Computed values

Compound; Symmetry; Case; lab value; Method; Remark; Result
GeSi2; C2/c, #15; biaxially strained by -2.4% in the (001) plane; -; GFN1-xTB (tight binding); -; "strain energy E_s 14.77 meV/atom; direction-averaged in-plane stress σ_ip (positive for tension) -4.458 GPa"
BiSb; R3m, #160; -; -; PET-OMAD-S (machine-learned potential); -; "modulus of rigidity (Hill average) 22.00 GPa; VRH-averaged elastic modulus E 55.75 GPa; elastic constant C11 76.50 GPa; elastic constant C12 25.08 GPa; elastic constant C13 27.30 GPa; elastic constant C33 51.66 GPa"
ordered Hf0.5Ti0.5VO4; P2, #3; -; -; DFT (r2SCAN); -; net spin moment 0.17 μB/atom
Sn3P2; Pn-3m, #224; -; -; MACE-MPA-0 (machine-learned potential); -; formation energy per atom 0.28 eV/atom
Pb2Si4CGe5; P3m1, #156; -; -; DFT (r2SCAN); -; formation energy per atom 0.47 eV/atom
PtCu; P63/mmc; -; -; SevenNet-l3i5 (machine-learned potential); -; mean atomic volume 14.0 A^3/atom
Hf7V; P-6m2; -1% biaxial strain in the (0001) plane; -; DFT (PBEsol); doubtful; out-of-plane strain normal to (0001) 0.898 %
VTi2CN2; C2/m, #12; ordered variant in C2/m; -; PET-MAD-S 1.6 (machine-learned potential); -; formation energy per atom -1.48 eV/atom
AlCu3Ag4; Pmm2, #25; biaxially strained by +2% in the (100) plane; -; DFT (PBEsol); -; calculated electronic band gap 0.00 eV
GaLiCl4; C2/m, #12; -; -; MACE-MPA-0+D3(BJ) (machine-learned potential); -; formation energy per atom -1.54 eV/atom
Li4PH; I4_1/a, #88; -; -; PBE+D3(BJ); -; formation energy per atom -0.57 eV/atom
Sn2Mn3V3; Pm, #6; uniaxial strain ε = -1% along [010]; -; DFT (LDA); -; net spin moment 0.33 μB/atom
WSSe; -; sheet; -; DFT (PBEsol); -; "⟨d_NN⟩ 2.456 Å; geometric thickness (center to center of the outermost atoms) 3.350 Å; lattice parameter a 3.167 Å; average distance from the W site to its 6 nearest neighbors 2.481 Å"
TiSnSr2O6; Fm-3m, #225; pressure: 10 GPa; -; DFT (PBEsol); -; mean atomic volume 12.0 A^3/atom
Si2CGe; P3m1, #156; biaxially strained by +3% in the (0001) plane; -; DFT (PBE); doubtful; strain energy E_s 18.45 meV/atom
Mo3LiS6; P-3m1, #164; -; -; GFN1-xTB (tight binding); -; mean atomic volume 16.2 A^3/atom
ordered Zr0.25Ti0.75O2; Cm, #8; biaxially strained by -2% in the (100) plane; -; GFN1-xTB (tight binding); doubtful; directional harmonic mean hole mass ⟨1/m_h*⟩⁻¹ 3.748 m_0
NaLaS2; R-3m; at 4.5 GPa; -; DFT (PBEsol); -; mean atomic volume 22.6 A^3/atom
ordered MoS1.25Se0.75; P3m1, #156; -; -; PBE+D3(BJ); -; calculated electronic band gap 0.32 eV
AsCl5; P2_1/c, #14; -; -; hybrid DFT (HSE06); -; calculated electronic band gap 2.75 eV
Cd2MgSe3; P2_1, #4; uniaxial strain ε = +1% along [010]; -; PET-OMAD-S (machine-learned potential); -; mean atomic volume 27.6 A^3/atom
Hf2Sr2SiCl5; Immm, #71; -; -; DFT (PBEsol); -; largest Si–ligand distance in the first coordination shell 2.536 Å
ZnO; P42/mnm; +1% biaxial strain in the (001) plane; unstrained ZnO (wurtzite, P63mc): electron mass 0.24 m_e; DFT (PBEsol); -; m_e* 0.14 m_0
In4AlP2Sb3; Imm2; -; -; DFT (LDA); -; mean atomic volume 29.1 A^3/atom
Ti2PbSrO6; I-42m, #121; -; -; DFT (r2SCAN); -; formation energy per atom -3.03 eV/atom
AlAuMn2; P4/mmm, #123; -; -; DFT (LDA); -; "electronic density of states near the Fermi level (within about 0.4 eV) 0.733 states/eV per atom; maximum local spin moment 3.191 μB"
Pt3S4Se2; P-3m1, #164; biaxially strained by +1.5% in the (0001) plane; -; DFT (LDA); doubtful: it includes the strain energy of another functional's geometry; strain energy E_s 20.21 meV/atom
LaPbAgTeO6; F-43m, #216; -; -; DFT (PBEsol); doubtful: the gap is so narrow that the bands may be crossed or inverted; calculated electronic band gap 0.11 eV
ordered Ge0.2Si0.8C; I-4m2, #119; +2.4% [110] uniaxial strain, lateral dimensions fixed; -; DFT (LDA); doubtful; directional harmonic mean hole mass ⟨1/m_h*⟩⁻¹ 0.478 m_0
HfAl2BaO6; P2_1/m, #11; -; -; HSE03; -; calculated electronic band gap 3.54 eV
TiSi; Cmmm, #65; biaxially strained by +1.6% in the (010) plane; -; DFT (PBE); -; mean atomic volume 14.7 A^3/atom
GdN; Fm-3m; -4.5% biaxial strain in the (001) plane; unstrained GdN (Fm-3m): saturation moment per atom 3.3 μB (0 K); LAK; -; net spin moment 3.50 μB/atom